Relaxed structures from a DFT study of these cases:
- a 2-atom W cluster on bare Si(100), with buckled dimers (p(2×2))
- a single W adatom on bare Si(100), with buckled dimers (p(2×2))
- a 3-atom W cluster on bare Si(100), with buckled dimers (p(2×2))
- a 4-atom W cluster on bare Si(100), with buckled dimers (p(2×2))
- a 5-atom W cluster on bare Si(100), with buckled dimers (p(2×2))
- a 6-atom W cluster on bare Si(100), with buckled dimers (p(2×2))

They can include metastable forms and reference structures, such as a clean host or a free molecule. Learned potentials proposed many of the starting structures, and made any amorphous part.

A slab (H16Si56W3), relaxed in r2SCAN+rVV10 with the first 32 atoms held:
75
Lattice="10.8715 0 0 0 10.8715 0 0 0 27.7" pbc="T T F"
H 0.814 0.798 2.007
H 6.227 0.815 2
H 1.92 1.904 2.007
H 7.338 1.927 2
H 3.515 3.532 2.007
H 8.969 3.509 2
H 4.622 4.638 2.007
H 10.08 4.621 2
H 6.25 6.233 2.007
H 0.791 6.251 2
H 7.356 7.34 2.007
H 1.903 7.362 2
H 3.533 8.945 2
H 8.951 8.968 2.007
H 4.644 10.056 2
H 10.057 10.074 2.007
Si 0 0 2.928
Si 5.436 0 2.928
Si 2.718 2.718 2.928
Si 8.154 2.718 2.928
Si 0 5.436 2.928
Si 5.436 5.436 2.928
Si 2.718 8.154 2.928
Si 8.154 8.154 2.928
Si 4.077 1.359 4.287
Si 9.513 1.359 4.287
Si 1.359 4.077 4.287
Si 6.795 4.077 4.287
Si 4.077 6.795 4.287
Si 9.513 6.795 4.287
Si 1.359 9.513 4.287
Si 6.795 9.513 4.287
Si 2.728 0.006 5.644
Si 5.465 2.689 5.644
Si 10.87 2.74 5.641
Si 8.148 5.426 5.644
Si 2.687 5.467 5.644
Si 0.012 8.142 5.645
Si 5.414 8.155 5.641
Si 8.16 10.866 5.644
Si 4.074 4.081 6.908
Si 1.382 1.395 6.967
Si 9.518 4.089 7.034
Si 6.759 6.772 6.967
Si 4.065 9.508 7.034
Si 9.524 9.502 6.974
Si 6.821 1.333 7.057
Si 1.341 6.812 7.081
Si 0.05 0.01 8.274
Si 2.761 2.78 8.28
Si 5.375 5.394 8.28
Si 8.145 8.104 8.274
Si 8.265 2.635 8.417
Si 5.519 10.76 8.417
Si 10.77 5.516 8.458
Si 2.638 8.255 8.458
Si 4.025 1.198 9.61
Si 6.957 4.131 9.61
Si 1.212 4.029 9.674
Si 4.125 6.943 9.675
Si 9.722 1.354 9.792
Si 9.373 6.874 9.835
Si 6.799 9.302 9.792
Si 1.279 9.652 9.835
Si 8.876 10.148 10.531
W 3.015 2.968 10.924
W 5.185 5.138 10.923
Si 10.448 8.576 11.145
Si 2.265 0.506 11.183
Si 5.562 2.591 11.238
Si 7.648 5.888 11.187
Si 0.491 2.287 11.257
Si 2.62 5.534 11.282
Si 5.867 7.663 11.261
W 4.095 4.059 12.745

A slab (H16Si56W6), relaxed in r2SCAN+rVV10 with the first 32 atoms held:
78
Lattice="10.8715 0 0 0 10.8715 0 0 0 27.7" pbc="T T F"
H 0.814 0.798 2.007
H 6.227 0.815 2
H 1.92 1.904 2.007
H 7.338 1.927 2
H 3.515 3.532 2.007
H 8.969 3.509 2
H 4.622 4.638 2.007
H 10.08 4.621 2
H 6.25 6.233 2.007
H 0.791 6.251 2
H 7.356 7.34 2.007
H 1.903 7.362 2
H 3.533 8.945 2
H 8.951 8.968 2.007
H 4.644 10.056 2
H 10.057 10.074 2.007
Si 0 0 2.928
Si 5.436 0 2.928
Si 2.718 2.718 2.928
Si 8.154 2.718 2.928
Si 0 5.436 2.928
Si 5.436 5.436 2.928
Si 2.718 8.154 2.928
Si 8.154 8.154 2.928
Si 4.077 1.359 4.287
Si 9.513 1.359 4.287
Si 1.359 4.077 4.287
Si 6.795 4.077 4.287
Si 4.077 6.795 4.287
Si 9.513 6.795 4.287
Si 1.359 9.513 4.287
Si 6.795 9.513 4.287
Si 2.736 5.428 5.546
Si 2.651 0.054 5.641
Si 5.445 8.125 5.62
Si 0.013 8.153 5.637
Si 8.171 10.87 5.649
Si 5.443 2.723 5.671
Si 10.812 2.761 5.741
Si 8.211 5.376 5.665
Si 3.983 9.461 6.842
Si 3.998 4.1 6.944
Si 1.372 6.7 6.892
Si 6.814 6.707 6.935
Si 6.951 1.48 7.046
Si 9.502 9.474 7.005
Si 1.318 1.41 7.101
Si 9.442 4.079 7.28
Si 5.515 10.804 7.945
Si 5.439 5.345 8.273
Si 8.175 8.029 8.315
Si 10.75 0.017 8.388
Si 2.586 2.944 8.417
Si 0.177 5.428 8.445
Si 8.038 2.743 8.779
Si 2.274 7.602 8.851
W 3.95 9.341 9.362
Si 6.534 9.23 9.46
Si 5.093 7.142 9.701
Si 1.349 9.661 9.723
Si 4.604 0.87 9.934
Si 9.52 1.205 10.021
Si 6.104 3.843 9.958
Si 9.177 6.73 10.042
Si 1.329 4.225 10.157
W 0.83 6.681 10.61
W 3.324 2.804 10.788
Si 7.021 5.928 10.857
Si 1.049 1.615 10.984
Si 8.06 10.381 11.245
Si 3.029 5.406 11.28
Si 9.852 8.645 11.259
W 3.428 7.917 11.436
W 2.782 10.775 11.447
W 5.558 9.978 11.642
Si 1.162 8.931 12.032
Si 5.809 7.529 12.088
Si 4.803 1.376 12.22
